First-principles data

The In<sub>Ga</sub>–V<sub>N</sub> pair in wurtzite gallium(III) nitride (P6<sub>3</sub>mc, #186) (charge +2, spin 1/2, about Cs symmetry, nucleus: Ga with 4 N at 1.92 to 1.99 Å, 6.33 Å from the atom with the most spin, mean of 2 alike) was studied in HSE06 (remark: rough, as it's sensitive to the k-mesh; the isotropic part lacks core polarization), where its ⁶⁹Ga isotropic hyperfine coupling equals 14.8 MHz and its Ga-69 dipolar hyperfine constant A<sub>dip</sub> (A∥ = A<sub>iso</sub> + 2A_dip) equals 0.96 MHz.